First-principles data

compound, system, functional, remark, activation energy relative to the separately adsorbed reactants [eV]
reaction Mo(CH2CHCH2)Cp(CO)2* + O* → MoCp(CO)2* + CH2CH(CH2)O* on Mo(110) precovered with 4.6 O per nm², periodic surface cell of 1.75 square nanometres, optB88-vdW//rev-vdW-DF2, "the same calculation in rev-vdW-DF2 missed its lab check on clean surfaces' barriers; only an estimate, as no saddle converged", 1.85